RuAl(110) (clean surface), surface Ru atom (bonded to 6 Al and 4 Ru, and to C of the adsorbate; 0.1 Å above the adsorbate-free surface's top heavy atom; one of 2 alike) beside intact adsorbed CH3, coverage 1.00 per nm²
functional: RPBE ΔSCF on r²SCAN+rVV10 geometries
remark: its lab check passed, but had no case like this
Ru 3d5/2 relative binding energy (substrate line set to zero): 0.08 eV